amorphous InGaZnO4 of low density (5.24 g/cm³), O atom (bonded to 2 In and 1 Zn; 2.73 Å from the defect) at interstitial H (charge -1; as H on metal; nearest metals Zn at 1.6 Å, Zn at 2.6 Å, Ga at 2.7 Å, Zn at 3.1 Å and In at 3.1 Å)
functional: r2SCAN
remark: not checked against measurements; a learned potential made the glass; usually not the lowest form at this charge; without the cell's charged background, about 0.2 eV higher per unit of positive charge; with the core hole its sign may differ
initial-state contribution to the O 1s binding energy shift from the average over O atoms in the defect-free film: -0.05 eV
defect-induced initial-state shift in the O 1s binding energy of the same atom: -0.24 eV

Si(nPr)Cl3 adsorbed on α-cristobalite SiO2(101) with 4.9 single silanols per nm², coverage 0.61 per nm², intact
functional: r2SCAN+rVV10
remark: this method missed its lab check
electronic adsorption energy ΔE<sub>ads</sub>, exothermic negative: -0.62 eV